Calculated properties

Compound, Space group, Functional, Computed band-gap energy [eV]
CaTaGe, P4/nmm, r2SCAN+SOC, 0.00